{"formula": "LaCuAl3(100)", "sg": "I4mm", "case": "8.5 Å film", "xc": "PET-MAD-S 1.6 (machine-learned potential)", "E_surf [J/m^2]": 1.32}
{"formula": "Mg3Cd", "sg": "Pm-3m", "case": "(111) surface, 10.2 Å film", "xc": "DFT-PBEsol", "E_surf [J/m^2]": 0.62}
{"formula": "ordered Hf0.5Zr0.5O2", "sg": "Pmmn", "xc": "DFT-PBEsol", "ΔHf [eV/atom]": -3.51}
{"formula": "LaCu2Ge2", "sg": "I4/mmm", "case": "Si substituting for Ge, 25% Si", "xc": "DFT-PBE", "N(E) within ~0.4 eV of EF [states/eV per atom]": 0.289}
{"formula": "ordered Hf0.5Zr0.5N", "sg": "P-3m1", "case": "vanadium substituting for Hf, 1 in 8", "xc": "DFT-r2SCAN", "N(E) within ~0.4 eV of EF [states/eV per atom]": 0.294}
{"formula": "SnGe2Te3", "sg": "Cm", "case": "(010) surface, 4.2 Å film", "xc": "DFT-PBEsol", "computed band gap Eg [eV]": 0.43}
{"formula": "NbC (niobium monocarbide)", "sg": "F-43m", "case": "(110) surface plane, 6.8 Å film", "xc": "DFT-r2SCAN", "remark": "doubtful: it includes the strain energy of another functional's geometry", "E_surf [J/m^2]": 2.08, "expt.": "NbC (Fm-3m): mean surface energy 2.35 J/m²"}
{"formula": "ordered In0.5Ga0.25Al0.25N", "sg": "Cm", "xc": "SevenNet-l3i5 (machine-learned potential)", "mixing energy relative to Ga3AlN4 and In3AlN4 in the Cm structure [meV per atom]": 26.74}